DFT results

## MoYO3 (Pnma)
r2SCAN+U results
G: 71 GPa
elastic modulus (E): 190 GPa

## Cu2C (Pnnm)
DFT-r2SCAN results
total magnetic moment per atom: 0.00 Bohr magnetons per atom

## SrCuIn5 (Cmmm)
DFT-r2SCAN results
calculated energy gap: 0.00 eV

## Ta2VN5 (P21/c)
r2SCAN+rVV10 results
theoretical density: 8.29 g/cm3
signed distance to the hull of all other phases (positive above): 109 meV/atom
E_coh: 6.83 eV per atom